According to r2SCAN with a full core hole, the O atom (of those within 4 Å) whose 1s level changes most at an O vacancy (charge +2) in amorphous In-Ga-Zn oxide (In:Ga:Zn = 1:1:2) (remark: such values missed their lab check; a learned potential made the glass; some sites aren't minima in HSE06; most sites include a lasting rearrangement of the glass) has a site-to-site variation in the centroid shift of the oxygen K-edge absorption spectrum (1σ, 35 sites) of 0.24 eV, a change in centroid energy of an atom's O K-edge absorption on introducing the defect, averaged over the 3 sites with a first coordination shell of 1 Ga and 2 Zn of 0.08 eV, a change in centroid energy of an atom's O K-edge absorption on introducing the defect, averaged over the 5 sites with a first coordination shell of 1 Ga and 3 Zn of -0.16 eV, a change in centroid energy of an atom's O K-edge absorption on introducing the defect, averaged over the 3 sites with a first coordination shell of 2 In and 2 Zn of -0.14 eV, an average defect-induced shift in the spectral centroid of the O K edge, same atom with and without the defect, for the 3 absorbing sites bonded to 1 In, 1 Ga and 1 Zn of 0.07 eV and an average defect-induced shift in the spectral centroid of the O K edge, same atom with and without the defect, for the 5 absorbing sites bonded to 1 In, 1 Ga and 2 Zn of 0.09 eV.